DFT results

According to PBE0-D3(BJ), gaseous GeMe3(iPr) has a smallest Ge-C interatomic distance, central atom to ligand of 1.954 angstrom, a maximum centre–ligand Ge–C bond distance of 1.971 angstrom, an intrinsic atomic orbital (IAO) charge of the central Ge atom of 1.00 e and a q(Ge) of the central atom from Bader analysis of 1.59 e.
According to ωB97X-D3(BJ), gaseous GeMe2(tBu)⁺ (singlet, cation of: (tert-butyl)dimethylgermanium) has a shortest central atom–ligand distance d(Ge–C) of 1.913 angstrom, a longest center-to-ligand Ge–C distance of 1.939 angstrom, a smallest C–Ge–C valence angle of 119 deg and a maximum C-Ge-C angle of 121 deg.
At the ωB97X-D3(BJ) level, gaseous GeCpCl3⁻ (doublet, anion of: trichloro(cyclopentadienyl)germane) shows a shortest central atom–ligand distance d(Ge–C) of 2.025 angstrom, a longest center-to-ligand Ge–C distance of 3.734 angstrom, a shortest central atom–ligand distance d(Ge–Cl) of 2.236 angstrom, a longest center-to-ligand Ge–Cl distance of 2.402 angstrom, a smallest Cl–Ge–Cl valence angle of 102 deg and a maximum Cl-Ge-Cl angle of 149 deg.
At the ωB97X-D3(BJ) level, gaseous GeCp(OH)⁺ (doublet, rearranged, cation of: (cyclopentadienyl)(hydroxo)germanium) shows a closest Ge-C distance of 2.278 angstrom and a distance between the germanium and oxygen atoms of 1.751 angstrom.
At the ωB97X-D3(BJ) level, gaseous Ge(allyl)Me3⁺ (doublet, cation of: (allyl)trimethylgermane) shows a shortest central atom–ligand distance d(Ge–C) of 1.927 angstrom, a longest center-to-ligand Ge–C distance of 3.581 angstrom, a smallest C–Ge–C valence angle of 116 deg, a maximum C-Ge-C angle of 117 deg, a smallest C-Ge-allyl angle of 86 degrees and a largest C-Ge-allyl angle of 122 degrees.
According to ωB97X-D3(BJ), gaseous GeMe3(CF3) (name: trimethyl(trifluoromethyl)germane) has a shortest central atom–ligand distance d(Ge–C) of 1.942 angstrom, a longest center-to-ligand Ge–C distance of 2.009 angstrom, a smallest C–Ge–C valence angle of 106 deg and a maximum C-Ge-C angle of 113 deg.
At the ωB97X-D3(BJ) level, gaseous GeMe2(iPr)⁺ (singlet, cation of: isopropyldimethylgermanium) shows a shortest central atom–ligand distance d(Ge–C) of 1.911 angstrom, a longest center-to-ligand Ge–C distance of 1.928 angstrom, a smallest C–Ge–C valence angle of 119 deg and a maximum C-Ge-C angle of 121 deg.
According to PBE0-D3(BJ), gaseous GeMe3(NEt2) has a smallest Ge-C interatomic distance, central atom to ligand of 1.947 angstrom, a maximum centre–ligand Ge–C bond distance of 1.957 angstrom, a Ge-N internuclear separation (center-ligand) of 1.843 angstrom, an intrinsic atomic orbital (IAO) charge of the central Ge atom of 1.10 e and a q(Ge) of the central atom from Bader analysis of 1.76 e.
At the ωB97X-D3(BJ) level, gaseous GeMe3(NEtMe) (name: (ethylmethylamino)trimethylgermane) shows a shortest central atom–ligand distance d(Ge–C) of 1.948 angstrom, a longest center-to-ligand Ge–C distance of 1.958 angstrom, a distance between the germanium and nitrogen atoms of 1.850 angstrom, a smallest C–Ge–C valence angle of 109 deg, a maximum C-Ge-C angle of 111 deg and a θ_min(C–Ge–N) of 107 deg.
According to ωB97X-D3(BJ), gaseous GeCpMe3⁺ (doublet, cation of: (cyclopentadienyl)trimethylgermane) has a shortest central atom–ligand distance d(Ge–C) of 1.933 angstrom, a longest center-to-ligand Ge–C distance of 3.648 angstrom, a smallest C–Ge–C valence angle of 114 deg, a maximum C-Ge-C angle of 115 deg, a minimum C–Ge–Cp angle of 82 deg and a greatest angle between the Ge–C and Ge–Cp vectors of 114 deg.
At the ωB97X-D3(BJ) level, gaseous GeMe3(acac)⁺ (doublet, in loosely held pieces, cation of: (acetylacetonato)trimethylgermane) shows a closest Ge-C distance of 1.914 angstrom and a closest Ge-O distance of 1.839 angstrom.
At the PBE0-D3(BJ) level, gaseous GeMe3(CH2Ph) shows a smallest Ge-C interatomic distance, central atom to ligand of 1.949 angstrom, a maximum centre–ligand Ge–C bond distance of 1.976 angstrom, an intrinsic atomic orbital (IAO) charge of the central Ge atom of 1.02 e and a q(Ge) of the central atom from Bader analysis of 1.60 e.